Calculated properties

tetragonal BiAu₅Mg (space group P4/mmm), Li substitutional on Au (Li_Au) (12-fold site), 1 in every 20 substituted / HSE06 / substitution energy: -0.66 eV
tetragonal Ga₄PtIr₃ (space group P4/mmm), Ge substitutional on Ga (Ge_Ga) (14-fold site), 1 in every 16 substituted / r²SCAN / substitution energy: 0.92 eV